Simulation summary

compound, space group, system, theory, result
(010) CaPdSn2 surface, Cmcm, "outermost layer Ca, subsurface 2 Sn", DFT-r2SCAN, outward relaxation of surface Ca atoms relative to the slab center -0.25 angstrom
(010) CrMnO6Y2 surface, P21/c, "outermost layer 2 O, subsurface Y, pattern: 1 of 2 that end so", r²SCAN+U, outward relaxation of surface O atoms relative to the slab center -0.21 angstrom